Simulation summary

## AlAu3Mg [Pmmm]
r²SCAN results
mean Bader basin volume (Mg): 6.5 Å³
mean Bader basin volume (Au): 26.1 Å³
mean Bader basin volume (Al): 5.6 Å³

## HfO9Rh2Sr4 [P321]
r²SCAN results
mean Bader basin volume (Sr): 16.3 Å³
mean Bader basin volume (Rh): 11.6 Å³
mean Bader basin volume (Hf): 11.0 Å³
mean Bader basin volume (O): 13.5 Å³

## Rb2Yb2SbAs [P4mm]
r2SCAN+rVV10 results
mean Bader basin volume (Rb): 33.5 Å³
mean Bader basin volume (Yb): 20.7 Å³
mean Bader basin volume (Sb): 59.0 Å³
mean Bader basin volume (As): 51.6 Å³

## GaLaSc [P4/nmm]
r²SCAN results
mean Bader basin volume (La): 28.9 Å³
mean Bader basin volume (Sc): 14.1 Å³
mean Bader basin volume (Ga): 37.3 Å³

## Cl3IW [C2/m]
r2SCAN+U+rVV10 results
mean Bader basin volume (W): 14.2 Å³
mean Bader basin volume (I): 38.6 Å³
mean Bader basin volume (Cl): 29.6 Å³

## IrK2O12Os3 [C2]
r²SCAN results
mean Bader basin volume (K): 23.2 Å³
mean Bader basin volume (Ir): 11.7 Å³
mean Bader basin volume (Os): 10.0 Å³
mean Bader basin volume (O): 13.9 Å³

## barium pentatitanate [P21/c]
r²SCAN results
mean Bader basin volume (Ba): 23.0 Å³
mean Bader basin volume (Ti): 6.9 Å³
mean Bader basin volume (O): 13.1 Å³

## Pb2Mg(BO3)2 [C2/m]
r²SCAN results
mean Bader basin volume (Pb): 19.8 Å³
mean Bader basin volume (Mg): 4.6 Å³
mean Bader basin volume (B): 1.5 Å³
mean Bader basin volume (O): 13.8 Å³

## BiO6RhSr2 [C2/m]
r²SCAN results
mean Bader basin volume (Sr): 16.1 Å³
mean Bader basin volume (Bi): 13.0 Å³
mean Bader basin volume (Rh): 11.6 Å³
mean Bader basin volume (O): 13.0 Å³

## NiAlCr4S8 [F-43m]
r²SCAN results
mean Bader basin volume (Ni): 13.3 Å³
mean Bader basin volume (Al): 5.5 Å³
mean Bader basin volume (Cr): 9.6 Å³
mean Bader basin volume (S): 23.0 Å³

## C2IrU2 [I4/mmm]
r²SCAN results
mean Bader basin volume (U): 17.0 Å³
mean Bader basin volume (Ir): 20.0 Å³
mean Bader basin volume (C): 11.2 Å³

## Pt3Sb2 [P-3m1]
r²SCAN results
mean Bader basin volume (Pt): 20.5 Å³
mean Bader basin volume (Sb): 19.3 Å³

## C10H6Br4Cl2CuN2 [C2/c]
r2SCAN+rVV10 results
mean Bader basin volume (Cu): 12.3 Å³
mean Bader basin volume (C): 10.1 Å³
mean Bader basin volume (N): 12.3 Å³
mean Bader basin volume (H): 5.7 Å³
mean Bader basin volume (Br): 34.7 Å³
mean Bader basin volume (Cl): 31.1 Å³

## Ag3AuY4 [P4/mmm]
r²SCAN results
mean Bader basin volume (Y): 16.8 Å³
mean Bader basin volume (Ag): 30.1 Å³
mean Bader basin volume (Au): 31.4 Å³

## Cl6CsVZn [C2]
r2SCAN+U+rVV10 results
mean Bader basin volume (Cs): 38.6 Å³
mean Bader basin volume (Zn): 10.2 Å³
mean Bader basin volume (V): 9.3 Å³
mean Bader basin volume (Cl): 30.0 Å³

## calcium metaniobate [C2/m]
r²SCAN results
mean Bader basin volume (Ca): 12.2 Å³
mean Bader basin volume (Nb): 9.5 Å³
mean Bader basin volume (O): 15.5 Å³